DFT results

With r2SCAN+rVV10, we obtain for Au-197 Moessbauer spectrometry of AuFr₂AsCl₆ in No. 225 an Au Mössbauer ΔEQ of 0.00 mm/s.

Calculations on the 197Au Mössbauer spectrum of MgZrPdAu in F-43m with DFT (r2SCAN) yield an Au Mössbauer ΔEQ of 0.00 mm/s.

With DFT (r2SCAN), we obtain for Au-197 Moessbauer spectrometry of Au₂Na₆O in No. 225 an Au Mössbauer ΔEQ of 0.00 mm/s.

Calculations on the 197Au Mössbauer spectrum of MgAgAuGa in F-43m with DFT (r2SCAN) yield an Au Mössbauer ΔEQ of 0.00 mm/s.

Calculations on Au-197 Moessbauer spectrometry of Al₇Au in No. 225 with DFT (r2SCAN) yield an Au Mössbauer ΔEQ of 0.00 mm/s.

Calculations on Au-197 Moessbauer spectrometry of BiAuCaBa in No. 216 with r2SCAN+rVV10 yield an Au Mössbauer ΔEQ of 0.00 mm/s.

Calculations on the 197Au Mössbauer spectrum of HfCo4Au in F-43m with DFT (r2SCAN) yield an Au Mössbauer ΔEQ of 0.00 mm/s.

Calculations on Au-197 Moessbauer spectrometry of SnAuAgLa in No. 216 with DFT (r2SCAN) yield an Au Mössbauer ΔEQ of 0.00 mm/s.

With DFT (r2SCAN), we obtain for the 197Au Mössbauer spectrum of AuZnGe in F-43m an Au Mössbauer ΔEQ of 0.00 mm/s.

Calculations on the 197Au Mössbauer spectrum of ScAgAuGa in F-43m with DFT (r2SCAN) yield an Au Mössbauer ΔEQ of 0.00 mm/s.

Calculations on the 197Au Mössbauer spectrum of Sc2AuGa in Fm-3m with DFT (r2SCAN) yield an Au Mössbauer ΔEQ of 0.00 mm/s.

Calculations on Au-197 Moessbauer spectrometry of ZnAuZrMg in No. 216 with DFT (r2SCAN) yield an Au Mössbauer ΔEQ of 0.00 mm/s.

With DFT (r2SCAN), we obtain for Au-197 Moessbauer spectrometry of AuPdMg₂ in No. 225 an Au Mössbauer ΔEQ of 0.00 mm/s.

With DFT (r2SCAN), we obtain for Au-197 Moessbauer spectrometry of Zn₂AuSc in No. 216 an Au Mössbauer ΔEQ of 0.00 mm/s.

With DFT (r2SCAN), we obtain for Au-197 Moessbauer spectrometry of AgAu₂Ge in No. 225 an Au Mössbauer ΔEQ of 0.00 mm/s.

With DFT (r2SCAN), we obtain for the 197Au Mössbauer spectrum of SrCaPdAu in F-43m an Au Mössbauer ΔEQ of 0.00 mm/s.